Calculated properties

We ran scalar-relativistic LDA on the isolated neutral B–Mn diatomic system (most stable electronic state found, E = 0 for the dissociated atoms) (remark: not checked against measurements) and found that its interaction energy (1.4 Å apart) is -1.919 eV, its interaction energy (1.5 Å apart) is -2.686 eV and its interaction energy (1.6 Å apart) is -2.852 eV. When the isolated neutral Ti–Hg diatomic system (most stable electronic state found, E = 0 for the dissociated atoms) is calculated with scalar-relativistic PBE0 (remark: not checked against measurements), the interaction energy (0.3 Å apart) is 9863.0 eV, the interaction energy (0.35 Å apart) is 6603.5 eV, the interaction energy (0.4 Å apart) is 4525.6 eV, the interaction energy (0.45 Å apart) is 3189.7 eV, the interaction energy (0.5 Å apart) is 2315.3 eV and the interaction energy (0.6 Å apart) is 1293.8 eV. When the isolated neutral Ne–As diatomic system (most stable electronic state found, E = 0 for the dissociated atoms) is calculated with scalar-relativistic MP2 (remark: not checked against measurements), the interaction energy (1.6 Å apart) is 5.267 eV, the interaction energy (1.8 Å apart) is 3.426 eV, the interaction energy (2 Å apart) is 1.915 eV, the interaction energy (2.2 Å apart) is 1.034 eV, the interaction energy (2.4 Å apart) is 0.547 eV and the interaction energy (2.6 Å apart) is 0.282 eV. We ran scalar-relativistic PBE0 on an isolated pair of neutral Ti and Cd atoms (lowest electronic state found, relative to the separate atoms) (remark: not checked against measurements) and found that its interaction energy (1.3 Å apart) is 41.73 eV, its interaction energy (1.4 Å apart) is 28.69 eV, its interaction energy (1.5 Å apart) is 19.90 eV, its interaction energy (1.6 Å apart) is 13.67 eV, its interaction energy (1.8 Å apart) is 6.455 eV and its interaction energy (2 Å apart) is 2.906 eV. We ran scalar-relativistic MP2 on an isolated pair of neutral Fe and Kr atoms (lowest electronic state found, relative to the separate atoms) (remark: not checked against measurements; far from CCSD(T), as second order isn't enough) and found that its interaction energy (1.4 Å apart) is 19.24 eV. We ran scalar-relativistic MP2 on the isolated neutral Cl–Ar diatomic system (most stable electronic state found, E = 0 for the dissociated atoms) (remark: not checked against measurements; less sure, as one determinant describes the pair poorly) and found that its interaction energy (0.25 Å apart) is 3930.0 eV. When the isolated neutral Zr–Cd diatomic system (most stable electronic state found, E = 0 for the dissociated atoms) is calculated with scalar-relativistic r2SCAN (remark: not checked against measurements), the interaction energy (0.3 Å apart) is 11273.7 eV, the interaction energy (0.35 Å apart) is 7742.6 eV, the interaction energy (0.4 Å apart) is 5373.5 eV, the interaction energy (0.45 Å apart) is 3801.9 eV, the interaction energy (0.5 Å apart) is 2782.9 eV and the interaction energy (0.6 Å apart) is 1599.5 eV. When the isolated neutral Cl–Re diatomic system (most stable electronic state found, E = 0 for the dissociated atoms) is calculated with scalar-relativistic MP2 (remark: not checked against measurements; lacks spin-orbit coupling, which matters here), the interaction energy (1.6 Å apart) is 5.361 eV and the interaction energy (1.8 Å apart) is -0.611 eV. When the isolated neutral As–Ir diatomic system (most stable electronic state found, E = 0 for the dissociated atoms) is calculated with scalar-relativistic ωB97M-V (remark: not checked against measurements), the interaction energy (0.35 Å apart) is 8718.5 eV, the interaction energy (0.4 Å apart) is 5963.6 eV, the interaction energy (0.45 Å apart) is 4208.1 eV, the interaction energy (0.5 Å apart) is 3014.1 eV, the interaction energy (0.6 Å apart) is 1574.3 eV and the interaction energy (0.7 Å apart) is 875.3 eV. When the isolated neutral Al–Re diatomic system (most stable electronic state found, E = 0 for the dissociated atoms) is calculated with scalar-relativistic LDA (remark: not checked against measurements), the interaction energy (0.6 Å apart) is 762.2 eV, the interaction energy (0.7 Å apart) is 447.2 eV and the interaction energy (0.8 Å apart) is 276.6 eV. We ran scalar-relativistic CCSD(T) on the isolated neutral Ge–Pt diatomic system (most stable electronic state found, E = 0 for the dissociated atoms) (remark: not checked against measurements; lacks spin-orbit coupling, which matters here) and found that its interaction energy (1.6 Å apart) is 5.719 eV, its interaction energy (1.8 Å apart) is -1.975 eV and its interaction energy (2 Å apart) is -4.546 eV. We ran scalar-relativistic Hartree-Fock on the isolated neutral Si–Tc diatomic system (most stable electronic state found, E = 0 for the dissociated atoms) (remark: not checked against measurements) and found that its interaction energy (1.1 Å apart) is 68.28 eV, its interaction energy (1.2 Å apart) is 44.16 eV, its interaction energy (1.3 Å apart) is 28.59 eV, its interaction energy (1.4 Å apart) is 18.39 eV, its interaction energy (1.5 Å apart) is 11.53 eV and its interaction energy (1.6 Å apart) is 7.108 eV.